GW (G0W0 from PBEsol) gives Pb substituting for Si in Ag2ZnSiO4 (Pc) (1 in 4) a calculated energy gap between occupied and unoccupied states of 0.873 eV.
DFT-PBEsol gives Cd3Zn2Se4Te (No. 160) a calculated energy gap between occupied and unoccupied states of 0.000 eV.